Simulation summary

* amorphous InGaZnO4 of low density (5.53 g/cm³), O atom (neighbours Zn at 1.98 Å (which has 4 O), In at 2.11 Å (6 O), In at 2.13 Å (6 O), Zn at 2.19 Å (5 O)), defect-free, quenched sample 1, 1 eV broadening, energy scale calibrated to ZnO's measured peak: r2SCAN with a full core hole (remark: such values missed their lab check; a learned potential made the glass) oxygen K-edge XAS onset (0.25 Mb cross-section threshold) 531.49 eV, centre of gravity of the oxygen K-edge X-ray absorption spectrum over 528–548 eV 538.35 eV, O K-edge XAS peak position (1st of 3 peaks) 533.3 eV, position of the 2nd of 3 oxygen K-edge absorption peaks 535.2 eV, O K-edge XANES peak position (peak 3 of 3) 537.9 eV